Simulation summary

formula & space group & case & theory & remark & result & experiment \\
\hline
vacuum-separated ZrO$_{2}$ (010) slab containing 6 cation planes and constructed from the antipolar orthorhombic structure (space group Pbca) & - & Miller indices referred to a 10.1 × 5.3 × 5.1 Å cell, 2 HF adsorbed per 51 Å² surface cell on each side & LDA on r2SCAN+rVV10 geometries & not checked against measurements & surface energy (mean of both faces, relative to the crystal and free HF at 0 K) 0.10 J/m²; energy relative to the bulk monoclinic (P21/c) phase and free HF at 0 K 54.3 meV per cation; energy of the crystal that it was cut from relative to the bulk monoclinic (P21/c) phase 26.4 meV per cation & - \\
unsupported 8-cation-layer Hf$_{0.5}$Zr$_{0.5}$O$_{2}$ (110) slab cleaved from the monoclinic P21/c phase & - & hafnium and zirconium occupying alternate planes, 1 HF added to each face of the 38 Å² cell & r2SCAN+rVV10 & not checked against measurements & surface energy (mean of both faces, relative to the crystal and free HF at 0 K) 0.73 J/m²; energy relative to the bulk monoclinic (P21/c) phase and free HF at 0 K 217.3 meV per cation; energy of the crystal that it was cut from relative to the bulk monoclinic (P21/c) phase 0.4 meV per cation; energy change from the bare film (per HF taken up, negative if favorable) -2.566 eV & - \\
CoSi$_{2}$ (5 9 7) surface & - & CaF₂ structure, non-reconstructed, cut off-axis from (111), complete Si–Co–Si sandwich atop each terrace, step-edge termination with the third lowest PBEsol energy midway between the Si-rich and Co-rich limits, fewest neighbors on Co (4), 1 fewer Si per edge repeat than bulk and terraces account for & LDA on rescaled PBEsol geometries & not checked against measurements & surface energy (chemical potentials midway between the pure elements' limits) 2.21 J/m² & - \\
unsupported 5-cation-layer slab model of the (111) surface of cubic fluorite CeO$_{2}$ (Fm-3m) & - & ε$_{xx}$ = ε$_{yy}$ = +2%, clean slab & LDA on r2SCAN+rVV10 geometries & not checked against measurements & surface energy (mean of both faces, relative to the equally strained crystal) 1.12 J/m²; energy relative to the bulk cubic (fluorite, Fm-3m) phase without strain 421.4 meV per cation; energy of the equally strained crystal that it was cut from relative to the bulk cubic (fluorite, Fm-3m) phase without strain 49.8 meV per cation; magnitude of the difference between its faces' vacuum levels 0.00 eV & - \\
anatase TiO$_{2}$ (100) (bulk I41/amd, free-standing slab, 8 cation layers) & - & double-sided adsorption, 4 NH$_{3}$ per side per (2×1) cell of 72 Å² & r2SCAN on r2SCAN+rVV10 geometries & not checked against measurements & surface energy (mean of both faces, relative to the crystal and free NH3 at 0 K) 0.13 J/m²; energy change from the bare film (per NH3 taken up, negative if favorable) -0.732 eV & - \\
free-standing Al$_{2}$O$_{3}$($\bar{2}$01) (θ parent phase, C2/m, thickness of 4 cation layers) & - & orientation given in the axes of a 11.8 × 2.9 × 5.6 Å cell, both faces clean & PBEsol on r2SCAN+rVV10 geometries & not checked against measurements & surface energy (mean of both faces) 1.33 J/m² & - \\
Co & Fm$\bar{3}$m & (7 $\bar{1}$ 1) facet, off-cut from (100), not reconstructed & LDA on rescaled PBEsol geometries & not checked against measurements & surface energy 3.33 J/m² & - \\
W & Im-3m & (701) surface, unreconstructed, vicinal to (100) & r2SCAN+rVV10 on rescaled PBEsol geometries & not checked against measurements & surface energy 4.65 J/m² & W (Im-3m): mean surface energy = 2.9 J/m² \\
unsupported (001) nanosheet comprising 6 cationic layers of t-HfO$_{2}$ (P42/nmc) & - & -1.5% biaxially strained bare slab, indexed to a 3.6 × 3.6 × 5.2 Å cell & r2SCAN on r2SCAN+rVV10 geometries & not checked against measurements; it may have no barrier to the lower form; only metastable & surface energy (mean of both faces, relative to the equally strained crystal) 1.45 J/m²; energy relative to the bulk monoclinic (P21/c) phase without strain 556.6 meV per cation; magnitude of the difference between its faces' vacuum levels 0.00 eV & - \\
free-standing (100) film of 6 cation layers cut from body-centred tetragonal (P42/mnm) AlN & - & indexed using lattice parameters 5.3, 5.3 and 3.1 Å, 2×1 simulation cell, 3 H$_{2}$O per 33 Å² added to each of the two surfaces & LDA on r2SCAN+rVV10 geometries & the same calculation in r2SCAN+rVV10 missed its lab check & surface energy (mean of both faces, relative to the crystal and free H2O at 0 K) -2.11 J/m²; energy change from the bare film (per H2O taken up, negative if favorable) -2.646 eV & - \\
Ni (2 2 3) surface & Fm$\bar{3}$m & off-cut from (111), not reconstructed & r2SCAN+rVV10 on rescaled PBEsol geometries & not checked against measurements & surface energy 2.68 J/m² & Ni (Fm-3m): mean surface energy = 2.28 J/m² (solid-vapor surface) \\
free-standing wurtzite (P6_3mc) GaN(0001) slab with 7 cation layers & - & adsorption of OH⁻ at the positive polar face and H⁺ at the opposite face, each at an areal density of 3 per 35 Å², 2×2 cell & r2SCAN on r2SCAN+rVV10 geometries & not checked against measurements & surface energy (mean of both faces, relative to the crystal and free H2O at 0 K) 0.19 J/m²; energy relative to the bulk wurtzite (P63mc) phase and free H2O at 0 K 29.6 meV per cation; energy change from the bare film (per pair of charges put on the faces, taking up H2O, negative if favorable) -4.584 eV & - \\